compound, symmetry, system, theory, remark, substitution energy [eV]
HfPdSi, #62, "substitutional Sb impurity at the Si site (Sb_{Si}), 1 out of 8", DFT (PBE), -, 1.28
perovskite KMgF3, Pm-3m, "Sb substituting for Mg, 1 in 7", revPBE, doubtful: it includes the strain energy of another functional's geometry, 7.27
ZrTaTe4, P-3m1, "Sb substituting for Ta, 1 in 4", DFT-LDA, doubtful: it includes the strain energy of another functional's geometry, 1.42
ordered SnSSe0.5Te0.5, #156, "substitutional Sb impurity at the Te site (Sb_{Te}), 1 out of 4", MACE-MPA-0 (machine-learned potential), doubtful: it includes the strain energy of another functional's geometry, 0.29
PtSe2Te2Ti, #6, "substitutional S impurity at the Se site (S_{Se}) (next to 1 Pt and 2 Ti), 1 out of 8", r2SCAN+rVV10, doubtful: it includes the strain energy of another functional's geometry, -0.31
beta-GaSe, -, "substitutional C impurity at the Ga site (C_{Ga}), 1 out of 16", DFT-LDA, doubtful: it includes the strain energy of another functional's geometry, 4.75
cubic SbTi3, -, "substitutional In impurity at the Sb site (In_{Sb}), 1 out of 8", DFT (PBEsol), -, 1.08
ordered Si0.5Ge0.5, #156, "substitutional Sb impurity at the Si site (Sb_{Si}), 1 out of 18", DFT (PBE), doubtful, 0.76
ordered Ge0.5Si0.5O2, #65, "substitutional Al impurity at the Si site (Al_{Si}), 1 out of 4", MACE-MPA-0 (machine-learned potential), -, 0.23
ordered W0.5Mo0.5SeS, #156, "substitutional As impurity at the Se site (As_{Se}) (next to 3 W), 1 out of 8", DFT (PBEsol), doubtful: it includes the strain energy of another functional's geometry, 1.50
GeSi5, #2, "substitutional Sn impurity at the Ge site (Sn_{Ge}), 1 out of 4", optB88-vdW, -, 0.67
alpha-AlF3, R-3c, "Ga substituting for Al, 1 in 8", MACE-MPA-0 (machine-learned potential), -, 3.75